gas-phase proton-transfer reaction MoF6 + N2H4 → Mo(NH2NH)F5 + HF
functional: transition-state theory with Eckart tunneling on r²SCAN-D4//ωB97X-D3(BJ)
remark: the same calculation in ωB97M-V missed its lab check on rates
log10 rate constant (cm3 molecule-1 s-1, 100 °C, high-P limit): -16.7
log10 rate constant (cm3 molecule-1 s-1, 200 °C, high-P limit): -16.2
log10 rate constant (cm3 molecule-1 s-1, 300 °C, high-P limit): -15.7
log10 rate constant (cm3 molecule-1 s-1, 400 °C, high-P limit): -15.4

w-ZnO:Mg with Mg at 66.7% of cation sites, film orientation (0001), biaxial strain +2%, one Mg32Zn16O48 SQS, switching path: uniform, via layered hexagonal
functional: HSE06 on r²SCAN+rVV10 geometries
calculated VBM–CBM gap (at the transition state): 4.14 eV

Ru2BaP2 in No. 139, cell and coordinates from the r²SCAN meta-GGA
functional: r²SCAN + Boltzmann transport with a constant mean free path
remark: this method missed its lab check
ordinary low-field Hall coefficient RH for B ∥ a at 295 K (negative for electrons): 4.34 ×10⁻¹⁰ m³/C
ordinary part of the weak-field Hall coefficient at 295 K for H//c (RH < 0 if electron-like): -2.04 ×10⁻¹⁰ m³/C
ordinary ⟨RH⟩ (295 K, B → 0, orientation average): 2.22 ×10⁻¹⁰ m³/C

polar Pca2₁ ZrO2 with cation-site Ta and anion-site N fractions of 3.12% and 1.56% respectively, no applied stress, one quasirandom Zr31TaO63N supercell, single-domain homogeneous reversal by way of the T phase (P4_2/nmc)
functional: DFT-PBEsol
remark: not checked against measurements
polarization switching barrier: 42.1 meV per formula unit
energy of the polarization-reversed state with respect to the starting state, for a fixed dopant arrangement: 0.2 meV per formula unit
half of the polarisation reversal 2P_s along the c-axis: 54.4 μC/cm²

w-GaN:Er with Er at 50% of cation sites, zero pressure, one Ga24Er24N48 SQS
functional: DFT-r2SCAN
remark: the same calculation in r2SCAN+rVV10 missed its lab check
electronic dielectric constant in the basal plane: 5.99
optical dielectric constant along the c-axis: 6.14

Ga2Ir in No. 63, at the r2SCAN equilibrium geometry, lattice constants ordered a < c < b
functional: DFT-r2SCAN
areal ballistic conductance for transport normal to the (111) plane: 0.535 ×10¹⁵ S/m²

clean MgO(100), C atom (in C5H7O2; bonded to O and 2 C; one of 2 alike) of reacted acetylacetone (enol) (split into C5H7O2 (on Mg) and H (on O)), at a coverage of 0.71/nm²
functional: r²SCAN ΔSCF on r²SCAN+rVV10 geometries
remark: other products may be lower; less sure, as electrons probably drifted into a level that the hole pulls down
C 1s core-electron binding energy (CEBE) from the adsorbate-free substrate's vacuum level on a scale anchored to one measured line: 291.15 eV

Y in place of Al at the 180° domain wall on (10-10) in wurtzite AlN, the zigzag inversion boundary IDB*, charge 0, one defect per 93 Å² of wall
functional: PBEsol on r²SCAN+rVV10 geometries
remark: not checked against measurements
defect binding energy at the domain wall, where positive values favor binding: 0.077 eV
absolute energy difference between the two domains: 0.000 eV

SrTiO3 perovskite, stress-free I4/mcm crystal, a ≤ b ≤ c along the pseudocubic cell edges
functional: DFT (LDA)
remark: this method missed its lab check
cell parameter a: 3.844 Å
unit cell parameter b: 3.844 Å
c: 3.874 Å
Vf.u.: 57.23 Å³

an O vacancy holding two H in amorphous In-Ga-Zn oxide (In:Ga:Zn = 5:1:3)
functional: HSE06 (relaxed in HSE06)
remark: a learned potential made the glass; not checked against measurements; a larger cell would probably lower r2SCAN's barrier at most sites
standard deviation across sites of the minimum single-step activation energy for 2 M–H → M–H + OH (M = metal, q = 0): 0.41 eV
standard deviation across sites of the lowest single-step barrier for H2 formation from two metal-bound H atoms in charge state 0: 0.24 eV

gaseous RuO(OH)2⁺, doublet, cation of: dihydroxooxoruthenium
functional: ωB97M-V//ωB97X-D3(BJ)
electronic energy difference E(quartet) − E(doublet): 0.28 eV

SiCl2N(C(CH3)(NCH3))(CH3)* → Me-amd* + SiCl2* on Si-terminated RhSi(011) (MnP-type, b < a < c), Me-amd: N,N'-dimethylacetamidinate
functional: harmonic transition-state theory on optB88-vdW//rev-vdW-DF2
remark: the same calculation in rev-vdW-DF2 missed its lab check on barriers
log10(kf/s⁻¹) at 200 °C: 6.6
log10(kf/s⁻¹) at 300 °C: 7.7
log10(kf/s⁻¹) at 400 °C: 8.4
log10 kb (s⁻¹ per site, unit coverages) at 300 °C: 6.4